Computed values

trigonal CuYTe2 in P3m1, trigonal, H_{i}, optimal growth conditions for forming the defect; r2SCAN+rVV10 with HSE06 band edges; E_f(q = +1, EF = E_VBM): 1.48 eV; E_f(q = -1, EF = E_VBM): 2.01 eV
monoclinic RbBS3 in P21/c, monoclinic, F_{S}, 4e site at (0.06, 0.7, 0.87), most favorable growth conditions for the defect; r2SCAN with HSE06 band edges (remark: further charges may be stable); E_f(q = +1, EF = E_VBM): 0.23 eV; E_f(q = 0, EF = E_VBM): 1.61 eV; E_f(q = -1, EF = E_VBM): 2.86 eV
Ag2SnGeS4 in Pmn21, S vacancy, site 4b at 0.2 0.19 0.59, in the growth that favours it most; r2SCAN with HSE06 band edges (remark: further charges may be stable); E_f(q = +2, EF = E_VBM): 0.33 eV; E_f(q = +1, EF = E_VBM): 0.98 eV; E_f(q = 0, EF = E_VBM): 0.97 eV
half-Heusler FeNbSb, As_{Sb}, optimal growth conditions for forming the defect; r2SCAN with HSE06 band edges; E_f(q = 0, EF = E_VBM): 0.52 eV